Computed values

When the (111) surface plane of NbVZn4Ga2 in P4/mmm is calculated with r2SCAN meta-GGA, the surface formation energy is 1.79 J m-2.

We ran HSE06+D3 on (SF3)(BF4) in Cc and found that its calculated minimum vertical gap between the valence and conduction bands is 7.72 eV, its density ρ is 2.16 g cm⁻³ and its energy above the convex hull of competing phases is 6 meV/atom.